DFT results

formula & space group & case & method & remark & result \\
\hline
hydrolytic cleavage of the yttrium–oxygen bond of the Y$_2$O$_3$ model compound YCl$_2$(H$_2$O)-OY(OH)$_2$(H$_2$O) by H$_3$O⁺ in aqueous acid & - & hydrolysis reaction, 3 additional explicit waters, etchant concentration 1 mol/L & ωB97M-V/C-PCM//B3LYP-D4 & this method missed its lab check; includes the metal's uptake of water; the metal may hold too few waters; forms with a further bridge, which can be much lower, were left out & Gibbs free energy of association of the separated reactants into the reactant complex at 25 °C -225.2 kJ/mol; Gibbs energy of activation Δ‡G from separated reactants (yttrium–oxygen bond cleavage, T = 25 °C) -153.2 kJ/mol; ΔG(separated reactants → product complex) at 25 °C -143.7 kJ/mol \\
Cl dopant at the O site of amorphous In-Zn-O with cation ratio In:Zn = 5:1 & - & site average & DD-PBE0 & a learned potential made the glass; not checked against measurements; some sites trap no further electrons; some of its traps are shallow in r2SCAN, and may ionise in a larger cell & (-/+) transition level below the conduction band -1.23 eV \\
non-crystalline Ga$_2$O$_3$ & - & Ga atom (neighbours O at 1.86, 1.88 and 1.90 Å; H at 1.56 Å; nearest metal Ga at 2.90 Å; 1.56 Å from the defect) at an O vacancy holding two H (charge 0; as two H on metals; the missing O was bonded to 3 Ga; nearest metals Ga at 1.7 Å, Ga at 1.9 Å, Ga at 2.1 Å, Ga at 2.9 Å and Ga at 3.2 Å) & r2SCAN ΔSCF & not checked against measurements; a learned potential made the glass & Ga 2p XPS binding energy shift vs. the mean over Ga atoms in the defect-free film 0.43 eV \\
solution equilibrium C$_5$H$_9$NO$_2$ ⇄ C$_5$H$_8$NO$_2$⁻ + H⁺ (solvent: water) & - & ligand, in any protonation state: L-prolinate & ωB97M-V/SMD//B3LYP-D4 with no outer waters and a literature proton hydration energy & this method missed its lab check; the method's mean absolute error on like measurements is 3.0 log units & −log K$_a$ at 25 °C 10.8; standard Gibbs free energy of reaction at 25 °C 61.5 kJ/mol \\
1L-MoSe$_2$ on 1L-WSe$_2$ (R-type, AbA CaC) & - & bottom-up stacking notation, uppercase anions, strained into a commensurate 1×1 cell, clamped-ion calculation with symmetric dual-gate doping and 300 K carriers & r2SCAN+rVV10 & not checked against measurements & fraction of carriers in layer 1 from the bottom at an electron density of 0.3×10¹³ cm⁻² 0.02; fraction of carriers in layer 2 from the bottom at an electron density of 0.3×10¹³ cm⁻² 0.98; fraction of carriers in layer 1 from the bottom at an electron density of 1×10¹³ cm⁻² 0.04; fraction of carriers in layer 2 from the bottom at an electron density of 1×10¹³ cm⁻² 0.96; fraction of carriers in layer 1 from the bottom at an electron density of 3×10¹³ cm⁻² 0.14; fraction of carriers in layer 2 from the bottom at an electron density of 3×10¹³ cm⁻² 0.86 \\
hydrogenated a-Si containing 10 atomic percent hydrogen (represented by H$_{12}$Si$_{108}$) & - & reaction Si-H + H2O → Si-OH + H2 of one molecule with one Si-H bond, at one 1.49 Å bond picked as typical, with the attacked Si bonded to H at 1.49, H at 1.49, Si at 2.34 and Si at 2.36 Å, and the leaving H to 1 Si & r2SCAN+rVV10 & this method missed its lab check on reaction energies; a learned potential made the glass; some cells of the glass have a lower form & E$_{products}$ − E$_{reactants}$ (free molecule and empty glass as reactants, byproduct removed to the gas phase) -0.61 eV \\
single Cu adatom on one layer of pseudomorphic Re on Ru(0001) & - & - & GGA-PBEsol & not checked against measurements; the added element's arrangement is assumed & adatom migration barrier for hopping in the most favorable direction 0.140 eV \\
Ruddlesden-Popper Sr3Ti2O7 & - & (001) film at +3% biaxial strain, space group Cmc21, the ideal Ruddlesden-Popper cell's axes a ≤ b, single domain at 0 K and fixed strain & GGA-PBEsol & the same calculation in r2SCAN+rVV10 missed its lab check; the cell is polar, so this may be a frozen ferroelectric's response & lowest principal static k-value 22.1; median eigenvalue of the static permittivity tensor ε$_s$ 41.3; largest principal static dielectric constant 62.9 \\
amorphous In-Ga-Zn oxide (In:Ga:Zn = 2:1:1) & - & O atom (bonded to 3 In at 2.02 to 2.16 Å), defect-free, quenched sample 7 & HSE06 on r2SCAN geometries & such values missed their lab check; a learned potential made the glass; the sign means little, as η is near 1 & ¹⁷O NMR quadrupolar coupling parameter C_Q -4.61 MHz \\
decomposition of adsorbed CH$_3$C(CH)CH to adsorbed CH$_3$CCH and adsorbed CH on the Mo(321) surface & - & - & rev-vdW-DF2 & this method missed its lab check & transition-state energy relative to the adsorbed reactant 0.78 eV \\
fragmentation of an isolated MoCl(CO)$_2$ molecule into MoCl(CO)⁻ and CO upon electron attachment & - & - & B2GP-PLYP-D3(BJ)//ωB97X-D3(BJ) & not checked against measurements; a ground state's spin is unsure & 0 K thermochemical limit for the reaction 0.13 eV \\
boron nitride (BN) & F$\bar{4}$3m & (110) cleavage, separated between two adjacent mixed B–N layers, originally 1.28 Å apart & r²SCAN & - & traction at a rigid opening displacement of 0.15 Å 57.6 GPa; traction at a rigid opening displacement of 0.3 Å 83.8 GPa; traction at a rigid opening displacement of 0.45 Å 90.8 GPa; traction at a rigid opening displacement of 0.6 Å 86.3 GPa; traction at a rigid opening displacement of 0.8 Å 71.2 GPa; traction at a rigid opening displacement of 1.05 Å 48.7 GPa \\